Computed values

monoclinic (P21/c) Hf0.5Zr0.5O2 with Y on 6.25% of the cation sites and Ta on 6.25% of the cation sites, stress-free, one quasi-random Hf14Zr14Y2Ta2O64 cell; HSE (remark: not checked against measurements); mean optical dielectric constant: 4.39
tetragonal (P42/nmc) ZrO2 with Al on 12.5% of the cation sites, Ti on 6.25% of the cation sites and compensating vacancies on 3.12% of the O sites, stress-free, one quasi-random Zr26Al4Ti2O62 cell; GGA-PBEsol (remark: not checked against measurements; the tetragonal cell is distorted, and is tetragonal only on average); mean optical dielectric constant: 5.26
polar orthorhombic (Pca21) ZrO2 with Sr on 6.25% of the cation sites and compensating vacancies on 3.12% of the O sites, with the dopants filling adjacent cation planes in turn, normal to the polar phase's b axis, stress-free, Zr30Sr2O62 cell; LDA (remark: not checked against measurements); mean optical dielectric constant: 5.35
tetragonal (P42/nmc) Hf0.5Zr0.5O2 with Lu on 3.12% of the cation sites and Ta on 3.12% of the cation sites, stress-free, one quasi-random Hf15Zr15LuTaO64 cell; r²SCAN+rVV10 (remark: not checked against measurements); mean optical dielectric constant: 4.93
ZrO2 with the tetragonal P42/nmc structure, clamped to the polar phase's (101) plane at -2% biaxial strain, in its own lowest orientation; LDA (remark: not checked against measurements); mean optical dielectric constant: 5.60
monoclinic polymorph of Hf0.5Zr0.5O2 (space group P21/c), stress-free, one quasi-random Hf16Zr16O64 cell; LDA (remark: not checked against measurements); mean optical dielectric constant: 5.14
tetragonal (P42/nmc) ZrO2 with Ce on 12.5% of the cation sites, clamped to the polar phase's (111) plane at +2% biaxial strain, in its own lowest orientation, one quasi-random Zr28Ce4O64 cell; LDA (remark: not checked against measurements); mean optical dielectric constant: 5.86
polar orthorhombic (Pca21) ZrO2 with Ce on 12.5% of the cation sites, stress-free, one quasi-random Zr28Ce4O64 cell; r²SCAN+rVV10 (remark: not checked against measurements); mean optical dielectric constant: 5.30
Nd-doped tetragonal (P42/nmc) HfO2 with Nd on 6.25% of cation sites and compensating vacancies on 1.56% of O sites, clamped to the polar phase's (111) plane at -2% biaxial strain, in its own lowest orientation, one quasi-random Hf30Nd2O63 cell; r²SCAN (remark: not checked against measurements; the tetragonal cell is distorted, and is tetragonal only on average); mean optical dielectric constant: 4.70
Mg-doped tetragonal (P42/nmc) HfO2 with Mg on 3.12% of cation sites and compensating vacancies on 1.56% of O sites, clamped to the polar phase's (001) plane at +1% biaxial strain, in its own lowest orientation, one quasi-random Hf31MgO63 cell; r²SCAN+rVV10 (remark: not checked against measurements; the tetragonal cell is distorted, and is tetragonal only on average); mean optical dielectric constant: 4.64
Te-substituted HfO2 with the tetragonal P42/nmc structure and an Te cation fraction of 12.5%, stress-free, one quasi-random Hf28Te4O64 cell; r²SCAN+rVV10 (remark: not checked against measurements; the tetragonal cell is distorted, and is tetragonal only on average); mean optical dielectric constant: 4.88
polar Pca2₁ HfO2 containing Cr on 12.5% of cation sites together with compensating O-site vacancies on 3.12% of O sites, stress-free, one quasi-random Hf28Cr4O62 cell; r²SCAN+rVV10 (remark: not checked against measurements); mean optical dielectric constant: 4.82